DFT results

Si(111), with one H on each top Si atom, etch step (*Si)GeH(OH)2 + HCl(g) → *SiH + GeHCl(OH)2(g) (HCl breaking the last Ge-Si back bond), 1.15 nm² cell; HSE06-D3(BJ)//r2SCAN+rVV10 with a ωB97M-V cluster correction (remark: not checked against measurements); adsorption energy before reaction (negative if bound): -0.32 eV; reaction energy (from the separated reactants to the separated products): -0.25 eV; reaction energy (from the separated reactants to the adsorbed products, before desorption): -0.53 eV; desorption energy of the gaseous product: 0.28 eV
3C-SiC, Ca-for-C substitution, defect charge +3, spin moment 1 μ_B, off-site Ca configuration, scattering by free carriers excluded; r2SCAN + T-matrix and Boltzmann transport (remark: this method missed its lab check on dopants that give free carriers; the defect's scattering is probably a little low; leaves out scattering by the defect's spin or reorientation; may not be converged in the phonon mesh); threshold defect concentration (lowering the lattice thermal conductivity at 300 K by 10%): 2.4e+18 cm⁻³; threshold defect concentration (lowering the lattice thermal conductivity at 300 K by 50%): 4.1e+19 cm⁻³
gas-phase reaction GaH2(NHMe) → GaH3 + HN=CH2; PBE0-D3(BJ); magnitude of the transition state's imaginary frequency: 591 cm-1; C-H distance in the transition state (breaking bond): 1.767 Å; Ga-N distance in the transition state (breaking bond): 2.087 Å; Ga-H distance in the transition state (forming bond): 1.673 Å
TiO in P-62m; optB88-vdW//rev-vdW-DF2 (remark: not checked against measurements); formation energy: -2.82 eV/atom [experimental value: TiO (phase not stated): formation enthalpy = -520 kJ/mol, or -2.7 eV/atom (298 K)]
gas-phase dissociative electron attachment e⁻ + Ru(allyl)Cl(CO)2 → Ru(allyl)(CO)2 + Cl⁻; B2GP-PLYP-D3(BJ)//ωB97X-D3(BJ) (remark: not checked against measurements); thermochemical threshold energy at 0 K: -0.34 eV
ZrHfO4 in Pc, C-for-O substitution paired with a C-for-O substitution, polar o-phase, Hf/Zr on alternating (001) planes, q = 0, first O site: 2 × Hf at 2.12–2.24 Å, 2 × Zr at 2.15–2.26 Å, second O site: 2 × Hf at 2.13–2.25 Å, 2 × Zr at 2.13–2.26 Å; DFT (r2SCAN); Bader charge of Hf (one atom 5.2 Å from the defect's centre): 2.65 e; Bader charge of Zr (one atom 5.4 Å from the defect's centre): 2.67 e
gaseous GeH2Cl2⁺, doublet, cation of: dichlorogermane; ωB97X-D3(BJ); Ge-H distance (center to ligand): 1.511 Å; Ge-Cl distance (center to ligand): 2.191 Å; Cl-Ge-Cl angle: 74 degrees; Cl-Ge-H angle: 111 degrees; H-Ge-H angle: 127 degrees
amorphous SiOCN (hydrogen content 11 at.%, cell composition Si40O40N18C10H14), reaction Si-C + H2O → Si-OH + H-C of one molecule with one Si-C bond, single representative site, bond length 1.86 Å, nearest neighbors 2 O, 1 N and 1 C for the attacked Si and 2 H and 2 Si for the leaving C, whose other bonds lie at 109°, 110° and 112° to the breaking bond; r2SCAN+rVV10 (remark: this method missed its lab check on reaction energies; the glass is a bond-switching model); free energy of reaction (each gas at 1 bar, 25 °C): 0.29 eV; free energy of reaction (each gas at 1 bar, 400 °C): 0.91 eV; free energy of reaction (each gas at 1 bar, 900 °C): 1.72 eV
gas-phase reaction PtCl2(PMe3)2 → PtCl(PMe3)2 + Cl; a collision-limit estimate on CCSD(T)//PBE0-D3(BJ) (remark: not checked against measurements); log10 of an upper bound on the high-pressure rate constant in s⁻¹ (200 °C): -24.4; log10 of an upper bound on the high-pressure rate constant in s⁻¹ (300 °C): -17.0; log10 of an upper bound on the high-pressure rate constant in s⁻¹ (400 °C): -11.9
bare Cu(111), inhibitor layer of FC6H4NH2 (bound by FC6H4NH2 → C6H5NF* + ½ H2), 1.48 nm² cell; optB88-vdW//r2SCAN+rVV10 (remark: r2SCAN+rVV10 missed its lab check on layers' densities and losses); reaction energy per added molecule (from 0 to 0.7 per nm²): -0.16 eV; reaction energy per added molecule (from 0.7 to 1.3 per nm²): -0.28 eV; reaction energy per added molecule (from 1.3 to 2 per nm²): -0.23 eV; reaction energy per added molecule (from 2 to 2.7 per nm²): -0.47 eV; reaction energy per added molecule (from 2.7 to 3.4 per nm²): -0.48 eV; reaction energy per added molecule (from 3.4 to 4 per nm²): -0.45 eV
amorphous Si3N4 surface with 4.3 NH2 nm⁻² and 4.3 NH nm⁻², reaction Mo(cht)(CO)3 → Mo(cht)(CO)2* + CO (Mo(cht)(CO)3 = tricarbonyl(cycloheptatriene)molybdenum) at a full inhibitor layer of butanal (bound by butanal → C4H8O*; 0.9 per nm²), 1.16 nm² supercell, gas pressure 10 Pa; transition-state theory on rev-vdW-DF2//r2SCAN+rVV10 (remark: not checked against measurements; an unconfirmed saddle; its edge-sharing tetrahedra may be unusually reactive; one patch of a glass that a learned potential made; the slab has a lower form; with estimated vibrations); Arrhenius activation energy of the reaction from the adsorbed state (250 °C): 1.41 eV; log10 of the rate constant of the reaction from the adsorbed state in s⁻¹ (250 °C): -1.0; log10 of the reverse rate constant in s⁻¹ (250 °C): 6.3; log10 of the reaction probability per collision (250 °C): -12.2
Al0.67Sc0.33N (wurtzite), Ga content 8.33% of cation sites, (0001) thin film under -3% biaxial strain, one quasirandom Al28Sc16Ga4N48 supercell; r2SCAN+rVV10 (remark: not checked against measurements); lattice constant a: 3.168 Å; lattice constant c: 5.190 Å
clean Ru(0001), ordered monolayer of the phosphonic acid C11H26NO3P (R-PO(OH)2 → RPO3H* + ½ H2, R = 11-aminoundecyl); optB88-vdW on rev-vdW-DF2 geometries (remark: not checked against measurements; a small difference, which magnifies errors); reaction energy per added molecule (on going from 3.17 to 3.97 per nm², negative if favourable): -4.0 eV; reaction energy per added molecule (on going from 3.97 to 4.54 per nm², negative if favourable): -4.0 eV
Si2N2O glass, reaction Si-O + HF → Si-F + H-O of one molecule with one Si-O bond, at the bond with the most stable TS found; r2SCAN+rVV10 (remark: barely checked against measurements; a learned potential made the glass; probably about 0.2 eV too low, to judge by coupled cluster on molecules; the molecule may have easier ways to react; the attacked bond doesn't fully break); activation barrier (from the molecule's lowest state beside the bond): 0.63 eV
melt-quenched amorphous InGaZnO4 (quench rate 3 K/ps), O atom (bonded to 2 In and 2 Zn; 3.31 Å from the defect) at interstitial H (charge -1; as H on metal; nearest metals Ga at 1.6 Å, In at 2.1 Å, Zn at 2.6 Å, Zn at 3.2 Å and Zn at 3.3 Å); LAK on r2SCAN geometries (remark: such values missed their lab check; a learned potential made the glass; usually not the lowest form at this charge; includes a lasting rearrangement of the glass); quadrupole coupling C_Q of ¹⁷O: 2.98 MHz
GaN (wurtzite), Lu content 33.3% of cation sites, zero stress, one Ga32Lu16N48 special quasirandom structure (SQS); r2SCAN+rVV10 (remark: not checked against measurements); electromechanical coupling kt²: 10.7 %
fluorine atom adsorbed on the Si termination of CoSi2(111), fluorine coverage of 2.0 nm⁻², most stable position; r2SCAN+rVV10 on rescaled rev-vdW-DF2 geometries (remark: the same calculation in rev-vdW-DF2 missed its lab check on pure metals; the thin clean slab is slightly more stable with its upper planes slid); adsorption energy (F taken from gaseous HF minus ½ H2, negative if exothermic): -1.26 eV
gaseous VBr, name: vanadium monobromide; ωB97M-V without VV10//ωB97X-D3(BJ); dipole moment: 4.88 D
bond cleavage in Ta(NH3)Cl4* yielding Ta(NH3)Cl3* + Cl* on ε-TaN(10-11) terminated by N atoms; rev-vdW-DF2 (remark: the saddle is mainly another motion than the bond's breaking); Ta-Cl distance in the transition state (breaking bond): 2.53 Å; magnitude of the transition state's imaginary frequency (rigid slab): 47 cm-1; net Bader charge on the adsorbate in the transition state: -0.63 e; zero-point correction to the forward barrier: -0.03 eV
gas-phase ion-pair formation e⁻ + tBu-dad → (CH3)3CNCHCHNC(CH2)(CH3)2⁺ (rearranged) + H⁻ + e⁻, parent molecule: 1,4-di-tert-butyl-1,4-diazabutadiene; r2SCAN-D4//ωB97X-D3(BJ) (remark: not checked against measurements); thermochemical threshold energy at 0 K: 8.12 eV
monoclinic HfO2 in P21/c, Zr-for-Hf substitution paired with an O monovacancy, O site, CN = 4 (Hf), d_avg = 2.20 Å, M = 1 μB (q = +1), 0 μB (q = 0), metastable at q = +1; hybrid DFT (HSE06); mass-weighted displacement ΔQ between the charge states (+1/0): 2.77 amu^½ Å; largest displacement of an atom between the charge states (+1/0): 0.10 Å
a free-standing (100) film of 6 cation layers cut from polar orthorhombic (Pca21) ZrO2, polar axis c, at +3% biaxial strain, bare; PBEsol on r2SCAN+rVV10 geometries (remark: not checked against measurements); energy of the equally strained crystal that it was cut from relative to the bulk monoclinic (P21/c) phase without strain: 143.3 meV per cation
pre-reactive complex for the protonolysis reaction BBr3 + HCOOH → BBr2OCHO + HBr in the gas phase, total electron spin 0; PW6B95-D3(BJ)//ωB97X-D3(BJ) (remark: not checked against measurements); enthalpy at 298 K relative to the separated reactants: -41.5 kJ/mol
ligand-transfer intermediate in the gas-phase reaction RhCl(CO)2 + Zn(C2H5)2 → Rh(C2H5)(CO)2 + Zn(C2H5)Cl, S = 0, new bonds formed and old bonds not yet broken; PW6B95-D3(BJ)//ωB97X-D3(BJ) (remark: not checked against measurements); enthalpy at 298 K relative to the separated reactants: -160.8 kJ/mol